Computed values

Cd5SSeTe3 (R3m, #160), R3m order with 29% unlike pairs by TM (remark: doubtful: it includes the strain energy of another functional's geometry) → total energy minus that of the R3m configuration in which 14% of pairs are unlike 1.324 meV atom⁻¹